MoO2Cl2* + Al* -> MoO2Cl* + AlCl* on Mo (321) | r²SCAN+rVV10//rev-vdW-DF2 (remark: the same calculation in rev-vdW-DF2 missed its lab check; the barrier may be too low, as DFT didn't follow the whole path) | activation energy relative to the separately adsorbed reactants 0.63 eV
amorphous InGaZnO4 surface at a coverage of 6.9 OH per nm², surface Ga atom (bonded to 4 O; 1.6 Å below the adsorbate-free surface's top heavy atom) beside the adsorbed product of the step O-ZnEt* + H2O → O-Zn(OH)* + C2H6 (earlier: ZnEt2 binds at O-H and loses Et as C2H6), coverage 0.86 per nm² | PBEsol ΔSCF on r²SCAN+rVV10 geometries (remark: its lab check passed, but had no case like this; one small patch, and a learned potential made the glass; the surface is metastable, as it has a lower form; the product may have lower forms) | ΔE_B(Ga 2p3/2) relative to the substrate line 0.54 eV
SiO2 on the polar faces of 4H-SiC (model 2), model's 81 C atoms bonded to four Si in the 4H-SiC in a stack | PBEsol on HSE06 geometries (remark: atoms' shifts narrowly missed their lab check; one small model of the interface) | mean initial-state C 1s binding-energy shift (relative to the mean line inside the 4H-SiC) -0.02 eV | lowest initial-state C 1s binding-energy shift (relative to the mean line inside the 4H-SiC) -1.47 eV | highest initial-state C 1s binding-energy shift (relative to the mean line inside the 4H-SiC) 0.32 eV
trimolybdenum silicide (Mo3Si) (space group Pm-3n), H_i migration, no tunneling | r²SCAN+rVV10 + harmonic transition-state theory on rescaled r²SCAN geometries and vibrations (remark: not checked against measurements) | log10 diffusivity (m²/s, T = 100 °C) -10.2 | log10 diffusivity (m²/s, T = 400 °C) -8.6 | log10 diffusivity (m²/s, T = 800 °C) -7.9 | diffusion E_a (local Arrhenius slope, 400 °C) 0.26 eV | log₁₀[D₀/(m² s⁻¹)] at 400 °C -6.7